Simulation summary

- amorphous HfO₂ with 6.7×10¹⁴ OH/cm², reaction O-H* + Ru(EtCp)(NC4H4) → O-Ru(NC4H4)* + EtCpH (Ru(EtCp)(NC4H4) = (ethylcyclopentadienyl)(pyrrolyl)ruthenium), at a gas pressure of 10 Pa, in a 1.19 nm² simulation cell: transition-state theory on ωB97M-V//r2SCAN+rVV10 (remark: r2SCAN+rVV10 missed its lab check on sticking probabilities; one patch of a glass that a learned potential made; with estimated vibrations) log₁₀ of the net reaction rate per surface site (s⁻¹) at 150 °C, side reactions ignored -21.3, log₁₀ of the net reaction rate per surface site (s⁻¹) at 250 °C, side reactions ignored -14.9, log₁₀ of the net reaction rate per surface site (s⁻¹) at 350 °C, side reactions ignored -10.5, log₁₀ of the net reaction rate per surface site (s⁻¹) at 450 °C, side reactions ignored -8.6
- amorphous SiO2 with 4.1 OH per nm², reaction O-H* + HfCp(NMe2)3 → O-Hf(C5H5)(NMe2)2* + HNMe2 (HfCp(NMe2)3 = (cyclopentadienyl)tris(dimethylamido)hafnium) at a full inhibitor layer of acetic acid (bound by AcOH + OH* → C2H3O2* + H2O; 3.4 per nm²), 1.45 nm² cell, gas at 10 Pa: transition-state theory on ωB97M-V//r2SCAN+rVV10 (remark: not checked against measurements; an unconfirmed saddle; one patch of a glass that a learned potential made; the slab has a lower form; with estimated vibrations) log₁₀ of the net reaction rate per surface site (s⁻¹) at 150 °C, side reactions ignored -1.6, log₁₀ of the net reaction rate per surface site (s⁻¹) at 250 °C, side reactions ignored -2.3, log₁₀ of the net reaction rate per surface site (s⁻¹) at 350 °C, side reactions ignored -2.7
- bare Ru(0001) slab, reaction CoCp(CO)2 → Co(C5H5)(CO)* + CO* (CoCp(CO)2 = dicarbonyl(cyclopentadienyl)cobalt) at a full inhibitor layer of butanethiol (bound by BuSH → C4H9S* + ½ H2; 5.7 per nm²), at a gas pressure of 10 Pa, in a 1.57 nm² simulation cell: transition-state theory on r2SCAN+rVV10 (remark: not checked against measurements; a spectator ligand has slipped on or left its metal; the inhibitors move aside, over an unknown barrier; the product can fall back, so it assumes a further step that takes 1 s; the top may be a constrained point on the way into the layer; with estimated vibrations) log₁₀ of the net reaction rate per surface site (s⁻¹) at 150 °C, side reactions ignored -31.8, log₁₀ of the net reaction rate per surface site (s⁻¹) at 250 °C, side reactions ignored -28.5, log₁₀ of the net reaction rate per surface site (s⁻¹) at 350 °C, side reactions ignored -26.3
- a-Si₃N₄ with an areal density of 4.3 per nm² for NH₂ and 4.3 per nm² for NH, reaction C5H9O2* + H* → tBuCOOH at a full inhibitor layer of pivalic acid (bound by tBuCOOH + NH2* → C5H9O2* + NH3; 3.4 per nm²), 1.16 nm² periodic slab model: transition-state theory on optB88-vdW//r2SCAN+rVV10 (remark: r2SCAN+rVV10 missed its lab check on layers' densities and losses; a higher saddle may lie on the way; its edge-sharing tetrahedra may be unusually reactive; one patch of a glass that a learned potential made; the loss may only thin the layer; the slab has a lower form) log₁₀ of the net reaction rate per surface site (s⁻¹) at 150 °C, side reactions ignored -26.6, log₁₀ of the net reaction rate per surface site (s⁻¹) at 250 °C, side reactions ignored -17.9, log₁₀ of the net reaction rate per surface site (s⁻¹) at 350 °C, side reactions ignored -12.0, log₁₀ of the net reaction rate per surface site (s⁻¹) at 450 °C, side reactions ignored -7.8
- Si(100)-(2×1), with one OH and one H on each dimer, and every OH on the same side of the row, reaction O-H* + MoO2Cl2 → O-MoO2Cl* + HCl, 1.18 nm² cell, gas at 10 Pa: transition-state theory on optB88-vdW//r2SCAN+rVV10 (remark: r2SCAN+rVV10 missed its lab check on sticking probabilities) log₁₀ of the net reaction rate per surface site (s⁻¹) at 150 °C, side reactions ignored 2.4, log₁₀ of the net reaction rate per surface site (s⁻¹) at 250 °C, side reactions ignored 1.7, log₁₀ of the net reaction rate per surface site (s⁻¹) at 350 °C, side reactions ignored 1.3, log₁₀ of the net reaction rate per surface site (s⁻¹) at 450 °C, side reactions ignored 1.0
- amorphous Al₂O₃ with 7.2×10¹⁴ OH/cm², reaction O-H* + SiCl4 → O-SiCl3* + HCl, at a gas pressure of 10 Pa, in a 1.11 nm² simulation cell: transition-state theory on optB88-vdW//r2SCAN+rVV10 (remark: r2SCAN+rVV10 missed its lab check on sticking probabilities; a higher saddle may lie on the way; includes a surface proton's move; one patch of a glass that a learned potential made; other bonds change too; the slab has a lower form) log₁₀ of the net reaction rate per surface site (s⁻¹) at 150 °C, side reactions ignored 4.3, log₁₀ of the net reaction rate per surface site (s⁻¹) at 250 °C, side reactions ignored 4.2, log₁₀ of the net reaction rate per surface site (s⁻¹) at 350 °C, side reactions ignored 4.0, log₁₀ of the net reaction rate per surface site (s⁻¹) at 450 °C, side reactions ignored 3.7
- bare TiN(100) slab, reaction SiH2I2 → SiH2I* + I* at a full inhibitor layer of aniline (bound by aniline → C6H6N* + ½ H2; 4.5 per nm²), at a gas pressure of 10 Pa, in a 1.78 nm² simulation cell: transition-state theory on r2SCAN+rVV10 (remark: not checked against measurements; from a constrained structure, not a true saddle; the product can fall back, so it assumes a further step that takes 1 s; the top may be a constrained point on the way into the layer; with estimated vibrations) log₁₀ of the net reaction rate per surface site (s⁻¹) at 250 °C, side reactions ignored -17.6, log₁₀ of the net reaction rate per surface site (s⁻¹) at 400 °C, side reactions ignored -16.6, log₁₀ of the net reaction rate per surface site (s⁻¹) at 550 °C, side reactions ignored -15.9
- bare Co(0001) slab, reaction [C6H5N]H* + CoCp2 → [C6H5N]Co(C5H5)* + CpH (CoCp2 = bis(cyclopentadienyl)cobalt) at a full inhibitor layer of aniline (bound by aniline → C6H6N* + ½ H2; 2.0 per nm²), at a gas pressure of 10 Pa, in a 1.47 nm² simulation cell: transition-state theory on rev-vdW-DF2//r2SCAN+rVV10 (remark: not checked against measurements; a spectator ligand has slipped on or left its metal; its electronic state is in doubt; with estimated vibrations) log₁₀ of the net reaction rate per surface site (s⁻¹) at 150 °C, side reactions ignored -11.3, log₁₀ of the net reaction rate per surface site (s⁻¹) at 250 °C, side reactions ignored -9.4, log₁₀ of the net reaction rate per surface site (s⁻¹) at 350 °C, side reactions ignored -8.1
- amorphous TiO2 with 4.1 OH per nm², reaction O-H* + Ru(tmm)(CO)3 → O-Ru(CO)3(tmm·H)* (Ru(tmm)(CO)3 = tricarbonyl(trimethylenemethane)ruthenium) at a full inhibitor layer of trimethoxy(propyl)silane (bound by Si(nPr)(OMe)3 + H* → SiC5H13O2* + CH4O; 2.0 per nm²), 1.46 nm² cell, gas at 10 Pa: transition-state theory on rev-vdW-DF2//r2SCAN+rVV10 (remark: not checked against measurements; one patch of a glass that a learned potential made; the product can fall back, so it assumes a further step that takes 1 s; with estimated vibrations) log₁₀ of the net reaction rate per surface site (s⁻¹) at 150 °C, side reactions ignored -19.0, log₁₀ of the net reaction rate per surface site (s⁻¹) at 250 °C, side reactions ignored -15.7, log₁₀ of the net reaction rate per surface site (s⁻¹) at 350 °C, side reactions ignored -14.8
- amorphous Ta₂O₅ with 4.7×10¹⁴ OH/cm², reaction O-H* + Ru(EtCp)2 → O-Ru(EtCp)* + EtCpH (Ru(EtCp)2 = bis(ethylcyclopentadienyl)ruthenium) at a full inhibitor layer of trimethoxy(propyl)silane (bound by Si(nPr)(OMe)3 + H* → SiC5H13O2* + CH4O; 1.6 per nm²), less one molecule per cell,, at a gas pressure of 10 Pa, in a 1.27 nm² simulation cell: transition-state theory on HSE06-D3(BJ)//r2SCAN+rVV10 (remark: not checked against measurements; from a constrained structure, not a true saddle; one patch of a glass that a learned potential made; the product can fall back, so it assumes a further step that takes 1 s; the slab has a lower form; with estimated vibrations) log₁₀ of the net reaction rate per surface site (s⁻¹) at 150 °C, side reactions ignored -12.6, log₁₀ of the net reaction rate per surface site (s⁻¹) at 250 °C, side reactions ignored -10.1, log₁₀ of the net reaction rate per surface site (s⁻¹) at 350 °C, side reactions ignored -7.8
- bare Cu(111) slab, reaction CoCp2 → C10H9Co* + H* (by C-H scission; CoCp2 = bis(cyclopentadienyl)cobalt) at a full inhibitor layer of acetylacetone (enol) (bound by Hacac → C5H7O2* + ½ H2; 2.7 per nm²), at a gas pressure of 10 Pa, in a 1.48 nm² simulation cell: transition-state theory on rev-vdW-DF2//r2SCAN+rVV10 (remark: not checked against measurements; assumes that the H is carried off; the inhibitors move aside, over an unknown barrier; with estimated vibrations) log₁₀ of the net reaction rate per surface site (s⁻¹) at 150 °C, side reactions ignored -12.8, log₁₀ of the net reaction rate per surface site (s⁻¹) at 250 °C, side reactions ignored -10.6, log₁₀ of the net reaction rate per surface site (s⁻¹) at 350 °C, side reactions ignored -9.1
- bare W(110) slab, reaction Ta(NMe2)5 → Ta(NMe2)4* + NMe2* (Ta(NMe2)5 = pentakis(dimethylamido)tantalum) at a full inhibitor layer of acetic acid (bound by AcOH → C2H3O2* + ½ H2; 7.4 per nm²), at a gas pressure of 10 Pa, in a 1.48 nm² simulation cell: transition-state theory on rev-vdW-DF2//r2SCAN+rVV10 (remark: not checked against measurements; a surface atom is drawn up, over an unknown barrier; from a constrained structure, not a true saddle; the final products' energy is unknown; the inhibitors move aside, over an unknown barrier; with estimated vibrations) log₁₀ of the net reaction rate per surface site (s⁻¹) at 150 °C, side reactions ignored -90.7, log₁₀ of the net reaction rate per surface site (s⁻¹) at 250 °C, side reactions ignored -74.6, log₁₀ of the net reaction rate per surface site (s⁻¹) at 350 °C, side reactions ignored -63.6
- amorphous MoO₃ slab with a surface OH density of 4.1 per nm², modeling the native oxide on molybdenum, reaction Ru(dmbd)(CO)3 → C9H9O3Ru* + H* (by C-H scission; Ru(dmbd)(CO)3 = tricarbonyl(2,3-dimethylbutadiene)ruthenium), at a gas pressure of 10 Pa, in a 1.46 nm² simulation cell: transition-state theory on optB88-vdW//r2SCAN+rVV10 (remark: r2SCAN+rVV10 missed its lab check on sticking probabilities; a by-product's leaving isn't counted; an electron probably moves on adsorption; from a constrained structure, not a true saddle; one patch of a glass that a learned potential made; the product can fall back, so it assumes a further step that takes 1 s; with estimated vibrations) log₁₀ of the net reaction rate per surface site (s⁻¹) at 150 °C, side reactions ignored -7.3, log₁₀ of the net reaction rate per surface site (s⁻¹) at 250 °C, side reactions ignored -8.7, log₁₀ of the net reaction rate per surface site (s⁻¹) at 350 °C, side reactions ignored -9.7, log₁₀ of the net reaction rate per surface site (s⁻¹) at 450 °C, side reactions ignored -10.4
- bare Mo(110) slab, reaction Ru(EtCp)2 → Ru(EtCp)* + EtCp* (Ru(EtCp)2 = bis(ethylcyclopentadienyl)ruthenium) at a full inhibitor layer of 3-hexyne (bound by hexyne → C6H9* + ½ H2; 3.3 per nm²), at a gas pressure of 10 Pa, in a 1.54 nm² simulation cell: transition-state theory on rev-vdW-DF2//r2SCAN+rVV10 (remark: not checked against measurements; from a constrained structure, not a true saddle; the final products' energy is unknown; the inhibitors move aside, over an unknown barrier; with estimated vibrations) log₁₀ of the net reaction rate per surface site (s⁻¹) at 150 °C, side reactions ignored -66.5, log₁₀ of the net reaction rate per surface site (s⁻¹) at 250 °C, side reactions ignored -54.1, log₁₀ of the net reaction rate per surface site (s⁻¹) at 350 °C, side reactions ignored -45.6
- model native oxide of Cu: Cu₂O(100), bridging OH coverage 5.6 per nm², reaction RuCp2 → C10H9Ru* + H* (by C-H scission, and then H2O leaves to the gas, taking the surface's OH with it; RuCp2 = bis(cyclopentadienyl)ruthenium), at a gas pressure of 10 Pa, in a 1.43 nm² simulation cell: transition-state theory on HSE06-D3(BJ)//r2SCAN+rVV10 (remark: r2SCAN+rVV10 missed its lab check on sticking probabilities; a lower path may exist; an upper limit) log₁₀ of the net reaction rate per surface site (s⁻¹) at 150 °C, side reactions ignored -7.4, log₁₀ of the net reaction rate per surface site (s⁻¹) at 250 °C, side reactions ignored -6.0, log₁₀ of the net reaction rate per surface site (s⁻¹) at 350 °C, side reactions ignored -4.9, log₁₀ of the net reaction rate per surface site (s⁻¹) at 450 °C, side reactions ignored -4.1
- amorphous WO₃ with 4.1 × 10¹⁴ OH/cm² (model of W native oxide), reaction O-H* + Hf(NO3)4 → O-Hf(NO3)3* + HNO3, at a gas pressure of 10 Pa, in a 1.46 nm² simulation cell: transition-state theory on optB88-vdW//r2SCAN+rVV10 (remark: r2SCAN+rVV10 missed its lab check on sticking probabilities; a higher saddle may lie on the way; an upper limit; no saddle was found; one patch of a glass that a learned potential made; the path is probably at a poor site) log₁₀ of the net reaction rate per surface site (s⁻¹) at 150 °C, side reactions ignored 4.1, log₁₀ of the net reaction rate per surface site (s⁻¹) at 250 °C, side reactions ignored 4.0, log₁₀ of the net reaction rate per surface site (s⁻¹) at 350 °C, side reactions ignored 4.0, log₁₀ of the net reaction rate per surface site (s⁻¹) at 450 °C, side reactions ignored 4.0
- H-terminated Si₀.₅Ge₀.₅(100)-(2×1) (one H per dimer atom), reaction AsH3 → AsH2* + H* (opening one of the surface's Si-Ge bonds), at a gas pressure of 10 Pa, in a 1.22 nm² simulation cell: transition-state theory on ωB97M-V//r2SCAN+rVV10 (remark: r2SCAN+rVV10 missed its lab check on sticking probabilities; one random arrangement of the alloy) log₁₀ of the net reaction rate per surface site (s⁻¹) at 150 °C, side reactions ignored -20.2, log₁₀ of the net reaction rate per surface site (s⁻¹) at 250 °C, side reactions ignored -16.1, log₁₀ of the net reaction rate per surface site (s⁻¹) at 350 °C, side reactions ignored -13.3, log₁₀ of the net reaction rate per surface site (s⁻¹) at 450 °C, side reactions ignored -11.3
- AlN(0001) fully covered by NH₂ and NH₃ in a 3:1 ratio, one per top Al site, reaction N-H* + Ru(C6H6)(chd) → N-Ru(C6H6)(chd·H)* (Ru(C6H6)(chd) = (benzene)(1,3-cyclohexadiene)ruthenium), at a gas pressure of 10 Pa, in a 1.00 nm² simulation cell: transition-state theory on optB88-vdW//r2SCAN+rVV10 (remark: r2SCAN+rVV10 missed its lab check on sticking probabilities; a lower path may exist; includes a surface proton's move; the polar slab has an unscreened field; the product can fall back, so it assumes a further step that takes 1 s) log₁₀ of the net reaction rate per surface site (s⁻¹) at 150 °C, side reactions ignored -21.9, log₁₀ of the net reaction rate per surface site (s⁻¹) at 250 °C, side reactions ignored -20.6, log₁₀ of the net reaction rate per surface site (s⁻¹) at 350 °C, side reactions ignored -19.7, log₁₀ of the net reaction rate per surface site (s⁻¹) at 450 °C, side reactions ignored -19.1
- Ge(100) (2×1) reconstructed surface with every dimer atom capped by one H, reaction Ge-H* + SiMe3(NMe2) → Ge-NMe2* + SiHMe3 (SiMe3(NMe2) = (dimethylamino)trimethylsilane), at a gas pressure of 10 Pa, in a 1.28 nm² simulation cell: transition-state theory on HSE06-D3(BJ)//r2SCAN+rVV10 (remark: r2SCAN+rVV10 missed its lab check on sticking probabilities; with estimated vibrations) log₁₀ of the net reaction rate per surface site (s⁻¹) at 150 °C, side reactions ignored -15.6, log₁₀ of the net reaction rate per surface site (s⁻¹) at 250 °C, side reactions ignored -13.0, log₁₀ of the net reaction rate per surface site (s⁻¹) at 350 °C, side reactions ignored -11.2, log₁₀ of the net reaction rate per surface site (s⁻¹) at 450 °C, side reactions ignored -9.9
- native oxide of Co metal (wurtzite CoO(0001) model, 5.7 bridging OH groups per nm²), reaction Ru(tmm)(CO)3 → C7H5O3Ru* + H* (by C-H scission, and then H2O leaves to the gas, taking the surface's OH with it; Ru(tmm)(CO)3 = tricarbonyl(trimethylenemethane)ruthenium), at a gas pressure of 10 Pa, in a 1.40 nm² simulation cell: transition-state theory on optB88-vdW//r2SCAN+rVV10 (remark: r2SCAN+rVV10 missed its lab check on sticking probabilities; a lower path may exist; an upper limit; this method nearly closes the oxide's gap; with estimated vibrations) log₁₀ of the net reaction rate per surface site (s⁻¹) at 150 °C, side reactions ignored -6.8, log₁₀ of the net reaction rate per surface site (s⁻¹) at 250 °C, side reactions ignored -4.9, log₁₀ of the net reaction rate per surface site (s⁻¹) at 350 °C, side reactions ignored -3.7, log₁₀ of the net reaction rate per surface site (s⁻¹) at 450 °C, side reactions ignored -2.8